Q: What does DFT (PBEsol) give for KSbSTe (space group No. 11)?
A: The ΔEf is -0.59 eV per atom.

Q: What does RPA@r2SCAN give for ordered AlAs0.5P0.5 (space group No. 187) (1:1 superlattice)?
A: The ΔEf is -0.41 eV per atom.

Q: What does r2SCAN meta-GGA give for HfZrCN (space group P-3m1) (4 + 4 superlattice)?
A: The ΔEf is -1.54 eV per atom.

Task: estimate the rev-vdW-DF2 result for chalcopyrite MgSiAs2 (remark: doubtful: it includes the strain energy of another functional's geometry).
Answer: ΔEf -0.30 eV per atom